First-principles data

- MnFe$_{2}$Ge$_{2}$ in Pbcm: DFT-PBE volume 13 Å³ per atom
- Sn$_{3}$SSe$_{2}$ in Immm: DFT-PBE volume 27 Å³ per atom
- TaWN$_{2}$ in Pmm2, (010) plane strained biaxially by +1%: DFT-PBE volume 11 Å³ per atom
- Sr$_{2}$TiNbO$_{6}$ in I4/m: DFT-PBE volume 13 Å³ per atom